Simulation summary

DFT (r2SCAN) predicts that Te on As's site at the Ga core of the Frank partial of vacancy type in GaAs (F-43m) (Burgers vector 1/3⟨111⟩, line along ⟨110⟩, fault plane (111), lowest core structure found, one defect per 16.0 Å of line) has a dNN(Te), bulk, q = +1 of 2.68 Å and a Löwdin atomic charge on Te in the bulk (q = +1) of 0.30 e.